Ti3TaCo4 in R-3m
functional: r2SCAN
unscreened plasma energy of free electrons: 3.91 eV
lowest plasmon: 16.38 eV
sunlight absorbed by an opaque piece: 48 %
daylight through a 10 nm film: 22 %
width of hyperbolic range: 0.00 eV
mean interband ε2 from 800 to 2500 nm: 21

Ca2Ir3GaGe4 in P-4m2
functional: r2SCAN
unscreened plasma energy of free electrons: 4.52 eV
least unscreened plasma energy over polarisations: 2.83 eV
lowest plasmon: 17.13 eV
plasmonic quality −ε1/ε2 at 633 nm: 0.61
sunlight absorbed by an opaque piece: 38 %
daylight through a 10 nm film: 35 %

Sr2NiSn2 in C2/m
functional: r2SCAN
unscreened plasma energy of free electrons: 2.97 eV
least unscreened plasma energy over polarisations: 1.99 eV
lowest plasmon: 11.60 eV
sunlight absorbed by an opaque piece: 52 %
daylight through a 10 nm film: 36 %
width of hyperbolic range: 0.00 eV

Cu4Zn3Ga2 in R-3m
functional: r2SCAN
unscreened plasma energy of free electrons: 7.95 eV
least unscreened plasma energy over polarisations: 7.58 eV
lowest plasmon: 14.18 eV
plasmonic quality −ε1/ε2 at 633 nm: 0.63
sunlight absorbed by an opaque piece: 25 %
daylight through a 10 nm film: 28 %

Ti2MnNiRh2Al2 in P-4m2
functional: r2SCAN
unscreened plasma energy of free electrons: 3.19 eV
least unscreened plasma energy over polarisations: 3.02 eV
lowest plasmon: 17.60 eV
sunlight absorbed by an opaque piece: 48 %
daylight through a 10 nm film: 17 %
width of hyperbolic range: 0.00 eV

Sr2Pd3Ge2 in C2/m
functional: r2SCAN
unscreened plasma energy of free electrons: 3.18 eV
least unscreened plasma energy over polarisations: 0.86 eV
lowest plasmon: 12.08 eV
plasmonic quality −ε1/ε2 at 633 nm: 0.09
sunlight absorbed by an opaque piece: 47 %
daylight through a 10 nm film: 36 %

BaCu4As2 in Cmmm
functional: r2SCAN
unscreened plasma energy of free electrons: 4.31 eV
least unscreened plasma energy over polarisations: 2.80 eV
lowest plasmon: 1.54 eV
width of clear window above plasmon: 0.00 eV
sunlight absorbed by an opaque piece: 53 %
daylight through a 10 nm film: 37 %

Ca2IrZn3Ga4 in P-4m2
functional: r2SCAN
unscreened plasma energy of free electrons: 5.31 eV
least unscreened plasma energy over polarisations: 3.28 eV
lowest plasmon: 13.72 eV
plasmonic quality −ε1/ε2 at 633 nm: 0.89
sunlight absorbed by an opaque piece: 33 %
daylight through a 10 nm film: 31 %

CaPtSi2 in Cmcm
functional: r2SCAN
unscreened plasma energy of free electrons: 5.04 eV
least unscreened plasma energy over polarisations: 3.53 eV
lowest plasmon: 16.69 eV
plasmonic quality −ε1/ε2 at 633 nm: 0.14
sunlight absorbed by an opaque piece: 44 %
daylight through a 10 nm film: 44 %

CaCu6Al6 in Immm
functional: r2SCAN
unscreened plasma energy of free electrons: 5.16 eV
least unscreened plasma energy over polarisations: 4.72 eV
lowest plasmon: 15.42 eV
plasmonic quality −ε1/ε2 at 633 nm: 0.23
sunlight absorbed by an opaque piece: 33 %
daylight through a 10 nm film: 21 %

SrAuIn2 in P21/m
functional: r2SCAN
unscreened plasma energy of free electrons: 3.60 eV
least unscreened plasma energy over polarisations: 2.75 eV
lowest plasmon: 10.53 eV
plasmonic quality −ε1/ε2 at 633 nm: 0.12
sunlight absorbed by an opaque piece: 39 %
daylight through a 10 nm film: 20 %

LaRhPtIn in P-6m2
functional: r2SCAN
unscreened plasma energy of free electrons: 3.94 eV
least unscreened plasma energy over polarisations: 3.23 eV
lowest plasmon: 11.71 eV
plasmonic quality −ε1/ε2 at 633 nm: 0.10
sunlight absorbed by an opaque piece: 41 %
daylight through a 10 nm film: 28 %

Pd3Au2Zn4 in C2/m
functional: r2SCAN
unscreened plasma energy of free electrons: 7.13 eV
least unscreened plasma energy over polarisations: 6.44 eV
plasmonic quality −ε1/ε2 at 633 nm: 1.5
sunlight absorbed by an opaque piece: 27 %
daylight through a 10 nm film: 44 %
width of hyperbolic range: 0.00 eV

Ni5AuAl6 in Cmmm
functional: r2SCAN
unscreened plasma energy of free electrons: 6.84 eV
least unscreened plasma energy over polarisations: 6.73 eV
lowest plasmon: 18.50 eV
sunlight absorbed by an opaque piece: 37 %
daylight through a 10 nm film: 29 %
width of hyperbolic range: 0.00 eV

ErV2Al20 in Fd-3m
functional: r2SCAN
unscreened plasma energy of free electrons: 2.76 eV
lowest plasmon: 16.40 eV
plasmonic quality −ε1/ε2 at 633 nm: 0.43
sunlight absorbed by an opaque piece: 28 %
daylight through a 10 nm film: 14 %
mean interband ε2 from 800 to 2500 nm: 92

Cu3Zn2Ga in Cmmm
functional: r2SCAN
unscreened plasma energy of free electrons: 8.67 eV
least unscreened plasma energy over polarisations: 8.32 eV
lowest plasmon: 13.89 eV
plasmonic quality −ε1/ε2 at 633 nm: 0.54
sunlight absorbed by an opaque piece: 25 %
daylight through a 10 nm film: 26 %

Sc3HfGeSi7 in Pmm2
functional: r2SCAN
unscreened plasma energy of free electrons: 4.58 eV
least unscreened plasma energy over polarisations: 2.75 eV
lowest plasmon: 17.52 eV
sunlight absorbed by an opaque piece: 42 %
daylight through a 10 nm film: 22 %
width of hyperbolic range: 0.00 eV

Hf2ZnSi in P21/m
functional: r2SCAN
unscreened plasma energy of free electrons: 4.14 eV
least unscreened plasma energy over polarisations: 2.70 eV
lowest plasmon: 17.55 eV
sunlight absorbed by an opaque piece: 49 %
daylight through a 10 nm film: 32 %
width of hyperbolic range: 0.00 eV

ScZr5In2 in Pbam
functional: r2SCAN
unscreened plasma energy of free electrons: 2.72 eV
least unscreened plasma energy over polarisations: 2.48 eV
lowest plasmon: 15.68 eV
plasmonic quality −ε1/ε2 at 633 nm: 0.30
sunlight absorbed by an opaque piece: 38 %
daylight through a 10 nm film: 25 %

CrCo2ZnN in P4/mmm
functional: r2SCAN
unscreened plasma energy of free electrons: 2.99 eV
least unscreened plasma energy over polarisations: 2.27 eV
lowest plasmon: 15.02 eV
plasmonic quality −ε1/ε2 at 633 nm: 0.08
sunlight absorbed by an opaque piece: 47 %
daylight through a 10 nm film: 30 %

FeNiPt2 in P4/mmm
functional: r2SCAN
unscreened plasma energy of free electrons: 6.64 eV
least unscreened plasma energy over polarisations: 5.56 eV
lowest plasmon: 22.54 eV
plasmonic quality −ε1/ε2 at 633 nm: 0.17
sunlight absorbed by an opaque piece: 32 %
daylight through a 10 nm film: 15 %

La2MgNi4Ga3 in P-4m2
functional: r2SCAN
unscreened plasma energy of free electrons: 4.08 eV
least unscreened plasma energy over polarisations: 3.18 eV
lowest plasmon: 13.22 eV
plasmonic quality −ε1/ε2 at 633 nm: 0.56
sunlight absorbed by an opaque piece: 36 %
daylight through a 10 nm film: 29 %

Nb3Mn2Fe in P4/mmm
functional: r2SCAN
unscreened plasma energy of free electrons: 4.14 eV
least unscreened plasma energy over polarisations: 3.92 eV
lowest plasmon: 11.19 eV
sunlight absorbed by an opaque piece: 39 %
daylight through a 10 nm film: 11 %
width of hyperbolic range: 0.00 eV

V5B2As in I4/mcm
functional: r2SCAN
unscreened plasma energy of free electrons: 2.78 eV
least unscreened plasma energy over polarisations: 2.70 eV
lowest plasmon: 22.52 eV
sunlight absorbed by an opaque piece: 43 %
daylight through a 10 nm film: 22 %
width of hyperbolic range: 0.00 eV